DFT results

Crystal	Case	Functional	Remark	Initial-state O 1s binding-energy shift (relative to its element's mean in the defect-free film) [eV]	Initial-state O 1s binding-energy shift (relative to the same atom without the defect) [eV]
amorphous InGaZnO4	O atom (bonded to 1 Ga and 3 Zn; 3.22 Å from the defect) at an O vacancy holding two H (charge +2; as one H on metal and a hydroxyl; the missing O was bonded to 2 In, 1 Ga and 1 Zn; nearest metals In at 2.0 Å, Zn at 2.1 Å, Ga at 2.3 Å, In at 2.8 Å and Zn at 3.2 Å)	DFT-r2SCAN	not checked against measurements; a learned potential made the glass; without the cell's charged background, about 0.2 eV higher per unit of positive charge; with the core hole its sign may differ	0.38	0.20